DFT results

1. GaN, complex of indium replacing gallium and a nitrogen-site vacancy, charge +2, spin 1/2, about Cs symmetry, nucleus: N with 3 Ga at 1.92 to 1.95 Å and 1 In at 2.11 Å, 2.11 Å from the atom with the most spin: r2SCAN on HSE06 geometries (remark: in a test radical the isotropic part was over 25% off the all-electron value) ¹⁴N isotropic hyperfine coupling constant 5.80 MHz, ¹⁴N anisotropic hyperfine constant b (A∥ = a + 2b) 2.73 MHz
2. AlN, complex of scandium replacing aluminum and interstitial nitrogen, charge 0, spin 1/2, about Cs symmetry, nucleus: N with 4 Al at 1.87 to 1.90 Å, 2.74 Å from the atom with the most spin, mean of 2 alike: HSE ¹⁴N isotropic hyperfine coupling constant 8.84 MHz, ¹⁴N anisotropic hyperfine constant b (A∥ = a + 2b) 1.97 MHz, Voronoi spin population of the atom 0.036 electrons, PAW-sphere s spin population of the atom 0.003 electrons, integrated p spin density inside the atomic PAW sphere 0.025 electrons